{"compound": "hcp Ru Σ7 (21-30)[0001] symmetrical tilt grain boundary with Zr impurity", "system": "one segregated atom for every 0.61 nm² of boundary", "method": "RPBE", "remark": "only its sign in r2SCAN was checked against measurements; the host has moments that may be an artifact", "effect of solute on work of separation, per solute atom, Rice-Wang (positive = cohesion-enhancing, negative = embrittling), without solute rearrangement to other surface sites [eV]": 0.45}
{"compound": "aqueous-phase scission of the gallium–oxygen bond in Ga(OH)2(H2O)-OGa(OH)2(H2O) (a molecular model for Ga2O3) by NH3", "system": "extra explicit waters: 3, etchant: 1 M, path: new group binds to the metal first", "method": "LC-ωPBE-D3(BJ)/SMD//B3LYP-D4", "remark": "this method missed its lab check; the metal has fewer neighbors than in many solids, so may react far more easily than its film; the metal may hold too few waters; ωB97M-V's barriers on metals are below measured ones; forms with a further bridge, which can be much lower, were left out", "ΔG‡(25 °C, largest rise from reactants or any earlier minimum) [kJ mol⁻¹]": 40.5, "log10 of the pseudo-first-order Eyring rate constant per bond in s⁻¹ at 25 °C and 1 mol/L etchant": 5.7}
{"compound": "amorphous InGaZnO4 of low density (5.53 g/cm³)", "system": "Ga atom (bonded to 4 O; 2.60 Å from the defect) at an O vacancy (charge 0; the missing O was bonded to 1 In, 1 Ga and 1 Zn; nearest metals Zn at 2.2 Å, In at 2.2 Å, Ga at 2.6 Å, Zn at 3.2 Å and Zn at 3.3 Å)", "method": "HSE06 on r2SCAN geometries", "remark": "such values missed their lab check; a learned potential made the glass; it may ionize in a larger cell", "nuclear quadrupole coupling constant C_Q of ⁷¹Ga [MHz]": 20.3}
{"compound": "amorphous oxide of Ga and Zn in the atomic ratio 1:5", "system": "O atom (bonded to 1 Ga and 2 Zn; 2.78 Å from the defect) at an O vacancy holding two H (charge 0; as two H on metals; the missing O was bonded to 2 Ga and 1 Zn; nearest metals Ga at 1.7 Å, Zn at 1.9 Å, Ga at 2.9 Å, Zn at 3.4 Å and Zn at 3.6 Å)", "method": "HSE06 on r2SCAN geometries", "remark": "such values missed their lab check; a learned potential made the glass; includes a lasting rearrangement of the glass", "nuclear quadrupole coupling constant C_Q of ¹⁷O [MHz]": 4.16}
{"compound": "the reaction Ti(CH3)Cp2* → Ti(CH3)(Cp)* + (Cp)* on Al-terminated Al3Ti(110)", "method": "RPBE//rev-vdW-DF2", "remark": "this method puts whole depositions too far uphill", "energy of reaction with all species adsorbed separately [eV]": -0.15}
{"compound": "gas-phase reaction BCl2(NEtMe) → BCl2 + NEtMe", "method": "PBE0-D3(BJ)", "remark": "not checked against measurements", "bond dissociation enthalpy, ΔH_298 [kJ mol⁻¹]": 503.6, "entropy of reaction, ΔS_rxn (T = 298 K, P = 1 bar) [J/(mol K)]": 194}
{"compound": "hydroxylated wurtzite ZnO(0001), with 5.6 bridging OH per nm²", "system": "etch step *Zn + *OH + HCl(g) → *Zn-Cl + H2O(g) (HCl turning OH into H2O), 1.08 nm² cell", "method": "r2SCAN+rVV10", "remark": "not checked against measurements; the polar slab has an unscreened field", "ΔEr from isolated reactants to desorbed products [eV]": -1.06, "reaction energy ΔE = E(separated products) − E(separated reactants), best site found [eV]": -1.19, "reaction energy from the separated reactants to the adsorbed products, before desorption [eV]": -2.16, "desorption energy of the volatile product [eV]": 1.10}
{"compound": "zinc blende ZnS", "system": "defect pair of chlorine on the sulfur site and hydrogen at an interstitial site, ground-state configuration in each charge state", "method": "r2SCAN meta-GGA", "remark": "not checked against measurements", "V_rel (q = 0) [Å³]": 8.7, "min. slope of formation energy vs. (001) biaxial tensile strain across orientational variants of the defect, charge 0 [meV/%]": -59, "upper bound over defect orientations of the formation energy change per unit tensile biaxial strain in the (001) plane, defect charge 0 [meV/%]": 14, "minimum ∂E_form/∂ε over orientations, uniaxial tension along [110] with lateral relaxation, charge state 0 [meV/%]": -30, "maximum ∂E_form/∂ε over orientations, uniaxial tension along [110] with lateral relaxation, charge state 0 [meV/%]": 39}
{"compound": "B2 YCd", "system": "geometry optimized at the r²SCAN level", "method": "HSE06 + Boltzmann transport with a constant mean free path", "remark": "the same calculation in r2SCAN missed its lab check", "ordinary Hall coefficient R0 in the weak-field limit at 295 K (negative for electron-like carriers) [×10⁻¹⁰ m³/C]": 1.62}
{"compound": "α-cristobalite SiO2(101) slab terminated by 4.9 single Si–OH groups per nm² of surface", "system": "etch step (*O)3HfF + HF(g) → (*O)2HfF2···*OH (HF adding across the Hf-O back bond; Hf in place of the reacting Si atom), simulation cell of 1.63 nm²", "method": "r2SCAN+rVV10", "remark": "not checked against measurements", "E_ads = E(surface + reactant) − E(surface) − E(reactant) [eV]": -0.95, "ΔE_rxn from isolated reactants to product [eV]": -0.96, "relative energy of the product at the best site found (separated reactants as zero) [eV]": -1.40}
{"compound": "cubic boron arsenide", "space_group": "No. 216", "system": "copper at an interstitial site, charge +1, defect conc. 1E20 cm-3, w/o free-carrier scattering", "method": "PBEsol (partly with r2SCAN force constants) + T-matrix and Boltzmann transport", "remark": "the same calculation in r2SCAN missed its lab check on dopants that give free carriers", "average inverse relaxation time for phonon-defect scattering at 1.5 THz [ns⁻¹]": 0.45, "average inverse relaxation time for phonon-defect scattering at 2 THz [ns⁻¹]": 2.4, "average inverse relaxation time for phonon-defect scattering at 3 THz [ns⁻¹]": 140, "average inverse relaxation time for phonon-defect scattering at 4 THz [ns⁻¹]": 63, "average inverse relaxation time for phonon-defect scattering at 6 THz [ns⁻¹]": 53, "average inverse relaxation time for phonon-defect scattering at 8 THz [ns⁻¹]": 37}
{"compound": "gas-phase reaction Ru(C6H6) + Si(OH)(NH2)3 → RuH(OSi(NH2)3)(C6H6)", "system": "second reactant: a molecular model of a silanol on nitride; surface modeled: silicon nitride", "method": "ωB97X-D3(BJ)", "H–O distance in the product (broken bond) [Å]": 2.42, "Mayer bond order of the broken H-O bond in the product": 0.03, "r(Ru–H) for the bond formed in the product [Å]": 1.60, "MBO of the newly formed Ru–H bond in the product": 0.92, "r(Ru–O) for the bond formed in the product [Å]": 1.94, "MBO of the newly formed Ru–O bond in the product": 0.69}
{"compound": "amorphous TiO2 surface with an OH density of 4.1 nm⁻²", "system": "reaction O-H* + Ru(EtCp)2 → O-Ru(EtCp)* + EtCpH (Ru(EtCp)2 = bis(ethylcyclopentadienyl)ruthenium) at a full inhibitor layer of (dimethylamino)trimethylsilane (bound by SiMe3(NMe2) + H* → SiC3H9* + C2H7N; 3.4 per nm²), less one molecule per cell,, A = 1.46 nm² per cell", "method": "rev-vdW-DF2//r2SCAN+rVV10", "remark": "not checked against measurements; one patch of a glass that a learned potential made", "transition-state energy referenced to the reactants at infinite separation [eV]": 1.17, "reaction barrier from the adsorbed state [eV]": 2.06, "transition-state energy difference between the inhibited and uninhibited surfaces (inhibited − uninhibited, each at its best site) [eV]": 0.72, "ΔEr for forming the adsorbed products from the non-interacting reactants [eV]": 0.16, "overall energy change of reaction from isolated reactants to isolated products [eV]": 1.51}
{"compound": "atomic F adsorbed on fluorinated α-Al2O3(0001), with 5.1 terminal F and 5.1 bridging F per nm²", "system": "coverage of 0.73 nm⁻²", "method": "HSE06-D3//r2SCAN+rVV10", "remark": "not checked against measurements; a bond of the surface opens", "binding energy to the surface (negative if bound) [eV]": -0.89, "adsorption energy referenced to half a gas-phase F2 molecule [eV]": -0.12}
{"compound": "gas-phase dissociation SnCl2(py)⁺ → SnCl(py)⁺ + Cl", "system": "py: pyridine", "method": "ωB97M-V//ωB97X-D3(BJ)", "remark": "not checked against measurements", "dissociation energy at 0 K [eV]": 1.66}
{"compound": "polar orthorhombic (Pca21) ZrO2 with Sc on 3.12% of the cation sites and F on 1.56% of the anion sites", "system": "stress-free, one quasi-random Zr31ScO63F cell, uniform polarization reversal through the tetragonal structure", "method": "r2SCAN+rVV10", "volume per cation site at the transition state [Å³]": 33.94, "calculated bandgap (at the transition state) [eV]": 4.67}
{"compound": "bare W(110)", "system": "reaction MoF6 → MoF5* + F* at a full inhibitor layer of 3-hexyne (bound by hexyne → C6H9* + ½ H2; 3.4 per nm²), less one molecule per cell,, 1.48 nm² cell", "method": "r2SCAN+rVV10", "remark": "not checked against measurements", "ΔEr for forming the adsorbed products from the non-interacting reactants [eV]": -4.86}
{"compound": "monoclinic HfO2", "space_group": "P21/c", "system": "Ru on Hf's site, charge -1, spin 1/2, about C1 symmetry, nucleus: O with 3 Hf at 2.08 to 2.13 Å, 2.66 Å from the atom with the most spin", "method": "PBEsol on HSE06 geometries", "isotropic ¹⁷O hyperfine constant A_iso [MHz]": -25.9, "axial component of the ¹⁷O hyperfine tensor, (A∥ − A_iso)/2 [MHz]": -8.38, "nuclear quadrupole coupling constant of ¹⁷O [MHz]": 1.02, "Voronoi spin population of the atom [electrons]": 0.058}
{"compound": "gas-phase ligand exchange between SiCl4 and AlH3 to form SiHCl3 and AlH2Cl", "method": "PBE0-D3(BJ)//ωB97X-D3(BJ)", "remark": "not checked against measurements", "enthalpy of the singlet transition state for step 1 of 2 relative to the separated reactants at 298 K [kJ mol⁻¹]": -5.3}
{"compound": "wet-etch step in which aqueous H2O2 breaks the Hf-O bond of the HfO2 cluster model Hf(OH)3-OHf(OH)3 while keeping its own O-O bond", "system": "3 additional explicit waters, etchant concentration 1 mol L⁻¹, via initial coordination of the entering ligand to the metal, not the lowest route located", "method": "ωB97M-V/C-PCM//B3LYP-D4", "remark": "this method missed its lab check; the metal has fewer neighbors than in many solids, so may react far more easily than its film; the metal may hold too few waters; ωB97M-V's barriers on metals are below measured ones; forms with a further bridge, which can be much lower, were left out", "ΔG‡(25 °C, largest rise from reactants or any earlier minimum) [kJ mol⁻¹]": 83.6}
{"compound": "bare C54-phase TiSi2(001)", "system": "Si atom (in C8H21N2Si; bonded to H and 2 N, and to Si of the surface) of reacted SiH2(NHtBu)2 (split into C8H21N2Si (on Si and Ti) and H (on Si)), surface coverage 0.64 nm⁻²", "method": "RPBE ΔSCF on r2SCAN+rVV10 geometries", "remark": "its lab check passed, but had no case like this; the thin slab distorts; the surface is metastable, as it has a lower form; other products may be lower", "Si 2p3/2 binding energy (referenced to the Fermi level, calibrated to one measured line) [eV]": 101.14, "silicon 2p3/2 core-electron binding energy shift (ΔCEBE) from the same level in the substrate [eV]": 2.06}
{"compound": "amorphous In-Ga-Zn oxide (In:Ga:Zn = 4:2:3)", "system": "O atom (bonded to 1 In, 2 Ga and 1 Zn; 3.42 Å from the defect) at an O vacancy (charge 0; the missing O was bonded to 2 In and 1 Ga; nearest metals Ga at 1.6 Å, In at 1.8 Å, In at 1.9 Å, In at 3.1 Å and Ga at 3.3 Å)", "method": "LAK on r2SCAN geometries", "remark": "such values missed their lab check; a learned potential made the glass", "nuclear quadrupole coupling constant C_Q of ¹⁷O [MHz]": 2.11}
{"compound": "the reaction Al(N(CH3)2)(CH3)* → Al(CH3)* + N(CH3)2* on Mo(110)", "method": "RPBE//rev-vdW-DF2", "remark": "this method puts whole depositions too far uphill", "energy of reaction with all species adsorbed separately [eV]": -0.22}
{"compound": "gas-phase reaction Si(nPr)4 → Si(nPr)3 + nPr", "method": "a collision-limit estimate on PBE0-D3(BJ)", "remark": "not checked against measurements", "log10 of the upper-bound first-order rate constant (s⁻¹) in the high-pressure limit at 200 °C": -17.8, "log10 of the upper-bound first-order rate constant (s⁻¹) in the high-pressure limit at 300 °C": -10.9, "log10 of the upper-bound first-order rate constant (s⁻¹) in the high-pressure limit at 400 °C": -6.1}
{"compound": "reaction Rh(acac)3* → Rh(CH3C(O)CHC(CH2)O)(acac)2* + H* on Rh(111) precovered with 5.1 H per nm²", "system": "1.57 nm² cell, acac: acetylacetonate", "method": "harmonic transition-state theory on r2SCAN+rVV10//rev-vdW-DF2", "remark": "the same calculation in rev-vdW-DF2 missed its lab check on clean surfaces' barriers; any barrier to entering the layer is left out; the slab's lower magnetic state isn't used; may be too fast, as any rise to the separated fragments isn't counted", "base-10 logarithm of the reaction probability per incident gas molecule at 300 °C, if not blocked by the layer": 0.0}
{"compound": "wurtzite GaN", "space_group": "P63mc", "system": "Ni on Ga's site, charge -1, spin 1, about C1 symmetry, nucleus: Ga with 4 N at 1.90 to 1.96 Å, 3.17 Å from the atom with the most spin", "method": "HSE06 hybrid DFT", "⁶⁹Ga quadrupole coupling constant [MHz]": -12.7, "EFG asymmetry parameter η": 0.20, "Voronoi spin population of the atom [electrons]": 0.002, "Ns↑ − Ns↓ in the atom's PAW sphere [electrons]": 0.001, "p contribution to the site's PAW-sphere spin magnetisation [electrons]": 0.002, "d-orbital spin population in the atom's PAW sphere [electrons]": 0.001}
{"compound": "NH2/NH-terminated amorphous Si3N4 (4.3 NH2/nm², 4.3 NH/nm²)", "system": "tricarbonyl(cycloheptatriene)molybdenum adsorbed on a full inhibitor layer of acetylacetone (enol) (bound by Hacac + NH2* → C5H7O2* + NH3; 3.4 per nm²), less one molecule per cell,, surface cell area 1.16 nm², p = 10 Pa", "method": "transition-state theory on rev-vdW-DF2//r2SCAN+rVV10", "remark": "not checked against measurements; one patch of a glass that a learned potential made; the slab has a lower form; with estimated vibrations", "base-10 logarithm of the equilibrium fractional coverage of the intact adsorbate at 250 °C, without reactions": -8.2}
{"compound": "step in which adsorbed Al(C2H5)3Cl and adsorbed Rh(CO)2 react to give adsorbed Al(C2H5)2Cl and adsorbed Rh(C2H5)(CO)2 on Al/Rh-terminated RhAl(110)", "method": "RPBE//rev-vdW-DF2", "remark": "only an estimate, as no saddle converged", "activation energy Ea (reference: reactants adsorbed separately) [eV]": 0.55}
{"compound": "EtOH adsorbed on TiN(111), with a full layer of NH in the places of the next N", "system": "coverage 1.08 per nm², intact", "method": "r2SCAN+rVV10", "remark": "an idealized termination", "adsorption-induced deformation energy of the surface [eV]": 0.06, "E_def(adsorbate) [eV]": 0.01, "interaction energy between the deformed adsorbate and the deformed surface [eV]": -0.56, "nonlocal dispersion contribution to the adsorption energy [eV]": -0.23}
{"compound": "V_O in an amorphous-HfO2 stack between TiN(001) electrodes", "system": "2.2 Å from the outermost electrode layer at interface 2, site with 3 Hf + 1 Ti nearest neighbours, areal density 8.6×10¹³ cm⁻²", "method": "r2SCAN meta-GGA", "remark": "one site in one model; the defect moves or rebonds away from this site", "number of electrons the electrode gains from the defect, from Bader analysis": 1.08, "smallest hafnium–titanium distance spanning the vacancy [Å]": 3.03}
{"compound": "the aqueous cleavage of the In-O bond of [In(OH)3-OSi(OH)3]⁻ (a cluster model of a silicate of In) by OH⁻", "system": "3 further explicit waters, etchant at 1 mol/L, hydrolysis", "method": "ωB97M-V/C-PCM//B3LYP-D4", "remark": "this method missed its lab check; continuum solvation is poor at so high a charge; includes the metal's uptake of water; the metal may hold too few waters; forms with a further bridge, which can be much lower, were left out", "Gibbs free energy of association of the separated reactants into the reactant complex at 25 °C [kJ mol⁻¹]": -21.8, "activation free energy ΔG‡ for breaking the In-O bond at 25 °C (referenced to infinitely separated reactants) [kJ mol⁻¹]": 13.8, "Gibbs free energy of the product complex relative to the separated reactants at 25 °C [kJ mol⁻¹]": 8.4}
{"compound": "an isolated pair of neutral Cl and Au atoms", "system": "lowest electronic state found, head-on collision, by centre-of-mass energy", "method": "scalar-relativistic LDA", "remark": "not checked against measurements", "distance of closest approach r0 at E = 1000 eV [Å]": 0.608, "distance of closest approach r0 at E = 3000 eV [Å]": 0.4275}